DFT results

SrNi2Si2N (I4/mmm), (1 0 0)-oriented surface, film thickness 3.8 Å | HSE06 hybrid DFT (remark: doubtful: it includes the strain energy of another functional's geometry) | surface energy: 1.41 J/m2
InAsS3 (Immm) | HSE06 hybrid DFT | formation energy: -0.07 eV/atom
intermetallic ZrTiPd2 (P4/mmm), (1 1 0)-oriented surface, film thickness 8.7 Å | DFT (PBEsol) | surface energy: 1.73 J/m2
barium bismuthate (BaBiO3) (P-1), Bi-site Sb (SbBi) (site 2 of 2), 1/6 substitution | r2SCAN meta-GGA | substitution energy: -2.34 eV